DFT results

Compound	Symmetry	System	Method	Remark	Result
x = 1.5 composition of a-SiOₓ modeled by Si<sub>44</sub>O<sub>66</sub>	-	reaction Si-Si + H2O → Si-OH + H-Si of one molecule with one Si-Si bond, at one 2.31 Å bond picked as typical, with the attacked Si bonded to 1 O and 3 Si, and the leaving Si to 3 O and 1 Si at angles of 105°, 111° and 116° to the bond, in the product	r²SCAN+rVV10	the glass is a bond-switching model	attacked silicon to leaving silicon distance 3.05 angstrom; distance from the molecule-derived O to the attacked Si site 1.69 angstrom; internuclear distance r from the transferred H to the O of the attacking molecule 2.26 angstrom; Si(leaving)–H(transferred) distance 1.48 angstrom
Mo	Im-3m	free-standing 1.1 nm thick (100) film, 7 atomic layers, with 10.1 H atoms/nm² adsorbed in an ordered layer on the top face, 300 K, current along [011]	RPBE on rescaled r²SCAN geometries	not checked against measurements	ballistic conductance per width G/W at -0.2 eV relative to the Fermi level 11.6 G₀/nm; ballistic conductance per width G/W at -0.1 eV relative to the Fermi level 12.1 G₀/nm; ballistic conductance per width G/W at +0.1 eV relative to the Fermi level 11.9 G₀/nm; ballistic conductance per width G/W at +0.2 eV relative to the Fermi level 11.6 G₀/nm
gas-phase reaction TaF5(py) → TaF5 + pyridine	-	py: pyridine	a collision-limit estimate on ωB97M-V//PBE0-D3(BJ)	not checked against measurements	upper-bound log10 k(p→∞) at 200 °C, with k in s⁻¹ 2.9; upper-bound log10 k(p→∞) at 300 °C, with k in s⁻¹ 5.6; upper-bound log10 k(p→∞) at 400 °C, with k in s⁻¹ 7.5
rutile TiO<sub>2</sub> codoped with 1 Sc_Ti and 1 Ta_Ti per 8 f.u.	-	lowest arrangement found, stress-free, space group Cm, the ideal rutile cell's axes a ≤ b	r²SCAN+rVV10	not checked against measurements; functionals give different space groups; undoped rutile TiO2 comes out much too soft; includes local shifts around the defects	mean Ti polar displacement ⟨u<sub>a</sub>⟩ 0.018 angstrom; average polar displacement of Ti along b 0.018 angstrom; average c-axis polar displacement of titanium atoms 0.012 angstrom